* a single Ta adatom at a B step (with a triangular microfacet) of Ir(111): transition-state theory on r²SCAN+rVV10 (remark: this method missed its lab check on barriers; the program warned about an electronic state) step-down hop rate per path at 25 °C 7.1e-06 s⁻¹, step-down hop rate per path at 100 °C 0.024 s⁻¹, step-down hop rate per path at 250 °C 260 s⁻¹, step-down hop rate per path at 400 °C 44000 s⁻¹
* surface-hydroxylated (111)-oriented MgO with 13.1 OH/nm² in bridging positions, modified by adsorption of 8.7 HCl/nm², removal of one surface atom as H2O(g), 0.92 nm² cell: RPBE//r²SCAN+rVV10 (remark: not checked against measurements; a rebuilt layer, which a real surface needn't reach; an upper bound) E_removal (easiest site found, any ligands from the surface) 0.48 eV
* aqueous-phase reaction of H2O with SiH(SiH3)2-SiH3 (Si cluster model) that breaks the Si-Si bond, 4 further explicit waters, in pure water, direct path with no adduct: LC-ωPBE-D3(BJ)/SMD//B3LYP-D4 (remark: this method missed its lab check) Gibbs free energy barrier at 25 °C (largest rise from the reactants or any preceding minimum) 158.9 kJ/mol, log10 of the Eyring rate constant per bond (s⁻¹) in pure water at 25 °C -15.0
* amorphous Al2O3 on β-Ga2O3(-201), O atom (bonded to 1 H at 0.97 Å and 3 Ga at 1.92 to 2.21 Å; bonded to the added H; 5.8 Å into the β-Ga2O3 from the interface) at an O vacancy with added 2 H (charge +2; 2.4 Å into the β-Ga2O3 from the interface) in a stack: HSE06 ΔSCF (remark: atoms' shifts narrowly missed their lab check; one small model of the interface; the glass has partly ordered) O 1s core-level binding-energy shift vs. the mean line in undefected β-Ga2O3 2.75 eV
* initially bare cubic TaN(100), then modified (N replaced by 3 F: 1.3 per nm²), recoil ejection of F from the surface, kick along the outward normal to the F atom, which has 1 F-Ta bond to the surface and is outermost, 0.77 nm² cell at 0 K: r²SCAN pre-kick F-Ta surface-attachment bond length 1.92 angstrom, initial Bader charge of the F recoil atom -0.69 e, mean partial charge from Bader analysis on the tantalum attached to it before momentum transfer 2.27 e
* clean (010) surface of β-Ga2O3, N atom (bonded to 2 C and Hf, and to Ga of the surface; N-C 1.49 to 1.50 Å, N-Hf 2.20 Å, N-surface Ga 2.02 Å) of intact adsorbed HfCp(NMe2)3, coverage 0.73 per nm²: r²SCAN on r²SCAN+rVV10 geometries (remark: the surface is metastable, as it has a lower form; partly dissociated, with a bond stretched by over 18%; a bond of the surface opens) ground-state Bader charge of N -1.26 e, Bader atomic charge q(N) in the core-hole final state, hole charge counted -1.19 e, gain in QTAIM electron population of the adsorbate due to the core hole (exaggerates the charge transfer) 0.28
* unfunctionalized AlN(10-10), ordered monolayer of the thiol C11H24S (R-SH → RS* + H*, R = undecyl, H* on a surface anion), 4.32 molecules per nm², 2 per cell: r²SCAN+rVV10 on rev-vdW-DF2 geometries (remark: not checked against measurements) average reaction energy per adsorbate (uncoated surface and gas as reference, negative = favourable) -3.99 eV
* orthorhombic Hf0.5Zr0.5O2(100) on amorphous SiO2, Hf atom (bonded to 6 O at 2.00 to 2.19 Å; 2.4 Å from the defect's centre; 3.4 Å into the orthorhombic Hf0.5Zr0.5O2 from the interface) at an O vacancy (charge +2; 4.5 Å into the orthorhombic Hf0.5Zr0.5O2 from the interface) in a stack: PBEsol ΔSCF on HSE06 geometries (remark: atoms' shifts narrowly missed their lab check; one small model of the interface; the alloy is an ordered stand-in; the frozen core made Hf's shifts 21% too large in test molecules) ΔBE Hf 4f vs. the mean reference line in pristine orthorhombic Hf0.5Zr0.5O2 0.14 eV, initial-state (ground-state) contribution to the Hf 4f CLS vs. the mean line in pristine orthorhombic Hf0.5Zr0.5O2 0.09 eV, screening part of the Hf 4f XPS chemical shift, measured from the mean line position within the orthorhombic Hf0.5Zr0.5O2 with the defect absent 0.05 eV
* CH3CC adsorbed on the mixed aluminum/rhodium-terminated (110) face of RhAl already covered with 4.9 AlCl species per square nanometer, 1.01 nm² cell: r²SCAN+rVV10//rev-vdW-DF2 (remark: the same calculation in rev-vdW-DF2 missed its lab check on clean surfaces) reaction energy of formation from gaseous CH4 and gaseous H2 4.29 eV, ΔΔE_ads vs. clean surface (positive = weaker binding) 0.53 eV
* Ga on Zr's site in amorphous Ru50Zr50, mean over sites: RPBE on r²SCAN geometries (remark: the same calculation in r2SCAN missed its lab check; a learned potential made the glass; only 1 site gave a value; sites were chosen for an easy hop of the host's atom) activation energy of the vacancy hop relative to that of Zr itself (difference in barriers minus vacancy binding) -0.16 eV
* Ta [Im-3m, #229], Fe substituting for Ta at the unstable stacking fault for 1/2[1-11] slip on (110): PBEsol on r²SCAN geometries (remark: not checked against measurements; this method finds another magnetic state) segregation energy at the site closest to the fault plane (negative = bound) 0.069 eV
* amorphous InGaZnO_x (In/Ga/Zn molar ratio 2/1/1), O atom (bonded to 1 In and 2 Zn; 3.44 Å from the defect) at an O vacancy with one H 3.1 Å away (charge -1; as H on metal; the missing O was bonded to 1 Ga and 2 Zn; the metals nearest to the vacant site are Zn at 1.6 Å, Ga at 1.6 Å, Zn at 2.2 Å, Zn at 2.6 Å and In at 3.3 Å): r²SCAN (remark: not checked against measurements; a learned potential made the glass; the structure isn't a minimum in HSE06; it may ionize in a larger cell; metals trap two of the electrons, and in HSE06 such forms are almost never as stable as charge +1; without the cell's charged background, about 0.2 eV higher per unit of positive charge; with the core hole its sign may differ) initial-state ΔBE(O 1s) vs. the O mean in the defect-free film -0.61 eV, initial-state contribution to the O 1s binding energy shift, referenced to the same atom with no defect present 0.19 eV
* O_i near the a-Al2O3/a-In3GaZn2O8 interface, 2.8 Å into the amorphous In3GaZn2O8 from interface 1, bonded to 1 In + 1 O + 1 Zn at charge +2, bonded to 1 Al + 2 In + 1 Zn at charge -2, Fermi level at the VBM of amorphous In3GaZn2O8, against O2 molecules: HSE (remark: one site in one model; not converged with the cell's size; not checked against measurements) E_f (q = +2) -0.67 eV, E_f (q = 0) 0.71 eV
* CuAu-I ordered As2GaIn [P-4m2, #115], substitutional Si on the In site next to a vacant In site, an ordered alloy, in its lowest form at each charge: r²SCAN (remark: one charge would lose its carrier to a band; not checked against measurements) (-/2-) thermodynamic transition level above the valence band edge 0.33 eV, dε(-1/-2)/dP, referenced to the VBM 5 meV/GPa, d[EC − ε(-1/-2)]/dP 91 meV/GPa
* (101) surface of α-cristobalite SiO2 with 4.9 Q³ silanols/nm², band of the Si-O stretch of OH bonded to Si (mixed with the bend of OH bonded to Si; motion of the slab's own bonds; the lower in wavenumber of 2 such; one mode per cell) at the reacting site after the step O-MoCl4* + N2H4 → O-MoCl3(NHNH2)* + HCl (earlier: MoCl5 binds at O-H and loses Cl as HCl), 1.6 nm² cell: rev-vdW-DF2 (remark: such values missed their lab check in r2SCAN+rVV10; the product may have lower forms) harmonic frequency 905 cm⁻¹
* zinc-blende SZn, substitutional Sb on the Zn site: DD-RSH-CAM (remark: a further charge may be stable) most positive thermodynamically stable charge state 3 e